Computed values

vdW-DF-C09 run on SrMg2H6 [P-31m], -2.25% (11-20) biaxial strain, out-of-plane dimension fixed finished: lowest q = 0 optical phonon frequency ν_opt (minus sign if imaginary) = -71.91 cm⁻¹
r2SCAN+rVV10 run on PbBr3 [C2/m] finished: lowest q = 0 optical phonon frequency ν_opt (minus sign if imaginary) = 27.56 cm⁻¹
r2SCAN run on RaS2 [C2/c] finished: lowest q = 0 optical phonon frequency ν_opt (minus sign if imaginary) = 50.96 cm⁻¹
PBEsol run on GaAl2P2Sb [I-4m2], ε_biax = +1% in the (001) plane finished: lowest q = 0 optical phonon frequency ν_opt (minus sign if imaginary) = 71.73 cm⁻¹, orientation-averaged phonon thermal conductivity at room temperature = 23.07 W/(m·K), in-plane (⊥ c) lattice thermal conductivity at room temperature = 27.01 W/(m·K), average lattice thermal conductivity of the isotopically pure crystal at room temperature = 23.65 W/(m·K)
PET-OMAD-S (machine-learned potential) run on Ga2Al3P2Sb3 [R3m], P = 6 GPa finished: lowest q = 0 optical phonon frequency ν_opt (minus sign if imaginary) = 29.70 cm⁻¹
MACE-MPA-0 (machine-learned potential) run on L12 TiCo3 [Pm-3m], +1.5% biaxial strain in the (001) plane finished: lowest q = 0 optical phonon frequency ν_opt (minus sign if imaginary) = 151.0 cm⁻¹
SevenNet-0 (machine-learned potential) run on Mg2CoSn [P63/mmc] finished: lowest q = 0 optical phonon frequency ν_opt (minus sign if imaginary) = 78.06 cm⁻¹
HSE06 run on CuBiS2 [I-42d] finished: lowest q = 0 optical phonon frequency ν_opt (minus sign if imaginary) = -59.87 cm⁻¹